With r²SCAN, we obtain for AlLiS2 (P2/m) a net moment of 0.00 μB/atom.
With HSE, we obtain for F3LiMg (R3c) a computed band gap of 10.12 eV.